{"formula": "β-phase Ga2O3(-201) with an amorphous Al2O3 overlayer", "case": "Al atom (bonded to 4 O at 1.75 to 1.87 Å; 2.4 Å from the defect's centre; 0.1 Å into the amorphous Al2O3 from the interface) at an O vacancy with added H (charge +3; 1.6 Å into the amorphous Al2O3 from the interface) in a stack", "xc": "HSE06 ΔSCF", "remark": "atoms' shifts narrowly missed their lab check; one small model of the interface; the glass has partly ordered; includes a wider rearrangement of the stack; atoms move off their sites; the passivant doesn't stay bonded at the defect; the frozen core made Al's shifts 12% off in test molecules", "core-level Al 2p binding-energy shift (relative to the same atom without the defect) [eV]": 0.86}
{"formula": "sinoite (Si2N2O)", "case": "boron–aluminum complex (BSi–AlSi), charge -1, spin 1/2, about C1 symmetry, nucleus: N with 1 B at 1.62 Å, 1 Si at 1.77 Å and 1 Al at 1.90 Å, with the most spin", "xc": "HSE06", "principal ¹⁴N hyperfine value (smallest in size) [MHz]": -10.8, "principal ¹⁴N hyperfine value (middle in size) [MHz]": -11.0, "principal ¹⁴N hyperfine value (largest in size) [MHz]": 107, "core-polarization part of the isotropic ¹⁴N hyperfine coupling [MHz]": -38.8}
{"formula": "Ni(CH2CHCH2)2* decomposition to Ni(CH2CHCH2)* + CH2CHCH2* on an Ni-terminated δ-Ni2Si(100) slab with axes labelled so that b < a < c", "xc": "r2SCAN+rVV10//rev-vdW-DF2", "remark": "this method puts whole depositions too far uphill", "reaction energy (each species adsorbed separately) [eV]": -0.39}
{"formula": "reactant complex of the gas-phase ligand exchange TaH3Cp2 + Al(CH3)3 → TaH3(CH3)Cp + Al(CH3)2Cp", "case": "multiplicity: singlet", "xc": "PBE0-D3(BJ)//ωB97X-D3(BJ)", "remark": "not checked against measurements", "enthalpy at 298 K relative to the separated reactants [kJ/mol]": -73.9}
{"formula": "am-In2O3", "case": "H atom (of a hydroxyl; nearest O at 0.978 and 2.55 Å; its O has In at 2.16 Å (which has 6 O), In at 2.19 Å (5 O), In at 2.63 Å (6 O); H at 1.60 Å) at two interstitial H from a split H2 (charge 0; as one H on metal and a hydroxyl; the metals nearest to either H are In at 1.9 Å, In at 2.1 Å, In at 2.6 Å, In at 2.6 Å and In at 3.1 Å)", "xc": "LAK on r2SCAN geometries", "remark": "such values missed their lab check, which had only other elements; a learned potential made the glass; includes a lasting rearrangement of the glass", "quadrupole coupling C_Q of ²H [MHz]": 0.258, "field-gradient asymmetry η": 0.05}
{"formula": "amorphous In-Ga-Zn oxide (In:Ga:Zn = 1:4:1)", "case": "In atom (bonded to 6 O; to 5 O without the defect; 3.54 Å from the defect) at interstitial H (charge -1; as H on metal; nearest metals In at 1.8 Å, In at 3.0 Å, Ga at 3.1 Å, Ga at 3.2 Å and Ga at 3.2 Å)", "xc": "r²SCAN", "remark": "such values missed their lab check, which had only other elements; a learned potential made the glass; usually not the lowest form at this charge; includes a lasting rearrangement of the glass", "quadrupole coupling C_Q of ¹¹⁵In [MHz]": -208, "field-gradient asymmetry η": 0.52}
{"formula": "bixbyite Dy2O3", "case": "interstitial potassium (K_i)", "xc": "HSE06", "remark": "a lower state may be missing; the carriers may be the host's own; a further charge may be stable; this method missed its lab check", "highest stable charge [e]": 1, "lowest stable charge [e]": 0.00}
{"formula": "HfSiO4", "sg": "I41/amd", "case": "N on O's site next to P on Si's site, charge 0, atom: P with 1 N at 1.55 Å and 3 O at 1.57 to 1.58 Å, part of the defect", "xc": "r2SCAN ΔSCF", "remark": "such values missed their lab check, which had only other elements", "core-level P 2p binding-energy shift (relative to P on Si's site at charge +1) [eV]": -1.49, "initial-state part of the P 2p shift (relative to P on Si's site at charge +1) [eV]": -1.25, "final-state (screening) part of the P 2p shift (relative to P on Si's site at charge +1) [eV]": -0.24}
{"formula": "reaction AlH(Me-amd)* → AlH* + Me-amd* on Al-terminated Ni2Al3(10-11)", "case": "Me-amd: N,N'-dimethylacetamidinate", "xc": "harmonic transition-state theory on optB88-vdW//rev-vdW-DF2", "remark": "the same calculation in rev-vdW-DF2 missed its lab check on barriers", "log10 of the forward rate constant in s⁻¹ (200 °C)": 5.5, "log10 of the forward rate constant in s⁻¹ (300 °C)": 7.0, "log10 of the forward rate constant in s⁻¹ (400 °C)": 8.1, "log10 of the backward rate constant in s⁻¹ (300 °C, per site at unit coverages)": 5.4}
{"formula": "near-interface Ga dangling bond backed by three N, SiO2 on the polar faces of GaN", "case": "0.7 Å into the GaN from interface 1, the Ga face, (0001), of GaN against SiO2, total charge 0, reaction: among the atoms of Ga-H + HCl, a step that breaks Ga-H and O-H and forms Ga-Cl and H-H", "xc": "RPBE", "remark": "one path at one site in one model; not checked against measurements", "energy of the initial state relative to the neutral passivated site alone and HCl in the gas [eV]": 0.42, "energy of the final state relative to the neutral passivated site alone and HCl in the gas [eV]": 0.34}
{"formula": "sapphire (Al2O3)", "case": "silicon–gallium complex (SiAl–GaAl), charge -1, atom: Si with 6 O at 1.79 to 1.86 Å, part of the defect", "xc": "PBEsol ΔSCF on r2SCAN geometries", "remark": "such values missed their lab check; the frozen core may make Si's shifts 10 to 20% too large", "core-level Si 2p binding-energy shift (relative to Si on Al's site at charge +1) [eV]": -1.07}
{"formula": "HfB2", "sg": "P6/mmm", "case": "silver diffusing by the vacancy mechanism, substituting for Hf, as a complex with a vacant Hf site", "xc": "PBEsol on r2SCAN geometries", "remark": "not checked against measurements; may not be converged with the cell's size", "solute-vacancy binding energy (positive if they attract) [eV]": -0.04}
{"formula": "Er-doped polar orthorhombic ZrO2 (Pca2₁) with Er on 6.25% of cation sites and charge-compensating vacancies on 1.56% of O sites", "case": "Zr30Er2O63 SQS supercell, one configuration, matched to the polar phase's (001) plane at +2% biaxial strain, own lowest-energy orientation", "xc": "r2SCAN+rVV10", "remark": "not checked against measurements", "energy relative to the polar Pca21 film [meV per formula unit]": -13.9}
{"formula": "monoclinic HfO2", "sg": "P21/c", "case": "Sn on Hf's site next to Sn on Hf's site, charge +1, spin 1/2, about C1 symmetry, nucleus: Hf with 7 O at 2.03 to 2.21 Å, 2.18 Å from the atom with the most spin", "xc": "HSE06", "remark": "the isotropic part lacks core polarization", "isotropic ¹⁷⁷Hf hyperfine coupling a [MHz]": -16.4, "axial ¹⁷⁷Hf hyperfine coupling b (A∥ = a + 2b) [MHz]": -0.68}
{"formula": "ordered Ga0.125Al0.875N", "sg": "Cm", "case": "niobium substitutional on gallium (NbGa), atomically ordered alloy", "xc": "DD-RSH-CAM", "distance from the Nb atom to its nearest neighbour, N (charge -1) [Å]": 2.08, "displacement of the Nb atom from the lattice site (charge -1) [Å]": 0.18}
{"formula": "non-crystalline In–Ga–Zn oxide with [In]:[Ga]:[Zn] = 1:1:2", "case": "In atom (bonded to 5 O; 2.73 Å from the defect) at an O vacancy (charge +2; the missing O was bonded to 1 In and 2 Zn; nearest metals Zn at 2.0 Å, Zn at 2.4 Å, In at 2.7 Å, Ga at 3.1 Å and Ga at 3.5 Å)", "xc": "HSE06 on r2SCAN geometries", "remark": "such values missed their lab check, which had only other elements; a learned potential made the glass", "quadrupole coupling C_Q of ¹¹⁵In [MHz]": -433}
{"formula": "P vacancy near the Al2O3/In-terminated InP(001) interface", "case": "1.9 Å into the InP from interface 2, the lower cation-terminated (001) face of InP against Al2O3, at a site bonded to 4 In", "xc": "HSE06", "remark": "one site in one model; one charge is only metastable; the defect moves or rebonds away from this site; includes a wider rearrangement of the stack; this method missed its lab check", "vertical level above valence band of InP (charge 0 to +1) [eV]": 1.39, "relaxation energy after the vertical transition (charge 0 to +1) [eV]": 0.32, "mass-weighted displacement ΔQ between the charge states (+1/0) [amu^½ Å]": 3.2}
{"formula": "MoCl5 on hydroxylated w-ZnO(0001) with 5.6 bridge-bonded OH per nm²", "case": "0.92 intact molecules per nm²", "xc": "ωB97M-V//r2SCAN+rVV10", "remark": "not checked against measurements; partly dissociated, with a bond stretched by over 18%; the slab has an unscreened polarization field; at best metastable, as a reacted form is lower in r2SCAN+rVV10; a bond of the surface opens", "adsorption energy (negative if bound) [eV]": -5.01}
{"formula": "non-crystalline In–Ga–Zn oxide with [In]:[Ga]:[Zn] = 3:1:1", "case": "In atom (bonded to 5 O; 3.16 Å from the defect) at an O vacancy (charge +2; the missing O was bonded to 3 In; nearest metals In at 2.4 Å, In at 2.5 Å, In at 3.0 Å, Zn at 3.1 Å and In at 3.2 Å)", "xc": "r²SCAN", "remark": "such values missed their lab check, which had only other elements; a learned potential made the glass", "quadrupole coupling C_Q of ¹¹⁵In [MHz]": -162, "field-gradient asymmetry η": 0.88}
{"formula": "Ta2AlC", "sg": "P6_3/mmc", "case": "manganese substitutional on tantalum (MnTa)", "xc": "RPBE on r2SCAN geometries", "magnetic moment of Mn [μB]": 2.80}
{"formula": "As2Se3", "sg": "C2/m", "case": "Rh on As's site, on the 4i site with 6 Se neighbours at a mean 2.68 Å, in the growth that favours it most, with chemical potentials relative to the elements of -1.76 eV for Rh and -0.31 eV for As", "xc": "r2SCAN+rVV10 with HSE06 band edges", "remark": "the defect may not keep this charge in a larger cell; not checked against measurements", "formation energy with Fermi level at valence band top (charge +3) [eV]": 0.79}
{"formula": "HfN", "sg": "Fm-3m", "case": "Fe_Hf at the (111) CTB with a cation twin plane", "xc": "PBEsol on r2SCAN geometries", "remark": "not checked against measurements; the reference site may not be converged", "segregation energy (on the site nearest the fault plane, negative if bound) [eV]": 0.508, "segregation energy (on the lowest site near the fault, negative if bound) [eV]": 0.070}
{"formula": "transition state of the gas-phase ligand exchange Mo(CH2CHCH2)Cp(CO)2 + Al(CH3)2Cl → MoCpCl(CO)2 + Al(CH2CHCH2)(CH3)2", "case": "S = 0 pathway, step 1 of 2", "xc": "ωB97X-D3(BJ)", "Al-C distance (bond that the reaction forms) [Å]": 2.46, "Al-C Mayer bond order (bond that the reaction forms)": 0.42}
{"formula": "CoSi2", "sg": "Fm-3m", "case": "Pd on Co's site, rich limits set by the pure elements or spontaneous vacancies, ignoring other compounds", "xc": "PBEsol on r2SCAN geometries", "remark": "not checked against measurements", "solution energy (Co-rich, Pd from bulk Pd) [eV]": 0.70, "solution energy (Si-rich, Pd from bulk Pd) [eV]": -1.04}